Q: What does r2SCAN+rVV10 give for Ag2WS4 (silver tetrathiotungstate) (space group I-42m)?
A: The volumetric mass density is 5.23 g/cm^3, the signed distance to the hull of all other phases (positive above) is 106 meV atom⁻¹ and the cohesive energy (E_coh) is 4.21 eV/atom.

Task: estimate the optB86b-vdW result for BaCO3 (barium carbonate) (space group R3m).
Answer: volumetric mass density 4.50 g/cm^3 and signed distance to the hull of all other phases (positive above) 19 meV atom⁻¹
In experiments on BaCO3 (Pnma), the density is 4.3 g/cm³ (288 K).

Task: estimate the r2SCAN meta-GGA result for HgZn (space group P4/mmm).
Answer: volumetric mass density 11.35 g/cm^3, signed distance to the hull of all other phases (positive above) 157 meV atom⁻¹, cohesive energy (E_coh) 0.81 eV/atom and total density of states (TDOS) at EF 0.26 per eV per atom

Task: estimate the r2SCAN meta-GGA result for Li3Cu3Nb2S8 (space group I213).
Answer: volumetric mass density 2.89 g/cm^3 and cohesive energy (E_coh) 4.31 eV/atom

Task: estimate the r2SCAN meta-GGA result for MgAg7 (space group R-3m).
Answer: volumetric mass density 9.22 g/cm^3, signed distance to the hull of all other phases (positive above) 51 meV atom⁻¹, cohesive energy (E_coh) 2.74 eV/atom and total density of states (TDOS) at EF 0.27 per eV per atom

Q: What does r2SCAN meta-GGA give for K2PdH4 (space group I4/mmm)?
A: The volumetric mass density is 2.42 g/cm^3, the signed distance to the hull of all other phases (positive above) is -42 meV atom⁻¹ and the cohesive energy (E_coh) is 2.52 eV/atom.

Q: What does DFT (PBEsol) give for NaTaO3 (sodium metatantalate) (space group R3c)?
A: The volumetric mass density is 7.06 g/cm^3.
In the lab, NaTaO3 (perovskite type, Pnma) shows a density of 7.119 g/cm³ (X-ray cell volume).

Task: estimate the r2SCAN meta-GGA result for cuprite (red copper oxide).
Answer: volumetric mass density 6.21 g/cm^3, signed distance to the hull of all other phases (positive above) 20 meV atom⁻¹ and cohesive energy (E_coh) 4.03 eV/atom
In experiments on Cu2O (Pn-3m), the density is 6.104 g/cm³ (cuprite, from cell volume) and the cohesive energy is 3.8 eV per atom (heat of atomization of crystalline solid).

Task: estimate the r2SCAN meta-GGA result for beta-gallium monosulfide.
Answer: volumetric mass density 3.75 g/cm^3 and signed distance to the hull of all other phases (positive above) -99 meV atom⁻¹
Experimentally, GaS (P63/mmc) has a density of 3.86 g/cm³ (hexagonal (lamellar)).

Q: What does r2SCAN+rVV10 give for K3BC2N2 (space group Imm2)?
A: The volumetric mass density is 2.04 g/cm^3, the signed distance to the hull of all other phases (positive above) is 312 meV atom⁻¹ and the cohesive energy (E_coh) is 4.51 eV/atom.

Task: estimate the rev-vdW-DF2 result for SiIBr3 (space group R3m).
Answer: volumetric mass density 3.49 g/cm^3 and signed distance to the hull of all other phases (positive above) 33 meV atom⁻¹

Task: estimate the r2SCAN meta-GGA result for WCrP2 (space group P-6m2).
Answer: volumetric mass density 8.69 g/cm^3, signed distance to the hull of all other phases (positive above) 77 meV atom⁻¹, cohesive energy (E_coh) 4.99 eV/atom and total density of states (TDOS) at EF 0.26 per eV per atom